| Compound | Case | Method | Remark | Mean optical dielectric constant |
|---|---|---|---|---|
| Zn-doped, O-deficient tetragonal Hf₀.₅Zr₀.₅O₂ (P42/nmc) with Zn on 3.12% of cation sites and compensating vacancies on 1.56% of O sites | +2% biaxial strain relative to the polar phase's (111) plane, lowest-energy orientation for this phase, one Zr₁₆Hf₁₅ZnO₆₃ SQS cell | r2SCAN+rVV10 | not checked against measurements; the tetragonal cell is distorted, and is tetragonal only on average | 4.84 |